First-principles data

## Hf1 Sn1 Te4 (space group No. 156), (2,2) superlattice
MACE-MPA-0 (machine-learned potential) results
remark: doubtful: it relaxed to a cell whose proportions differ from the given one's by over 8%
formation energy: -0.5 eV per atom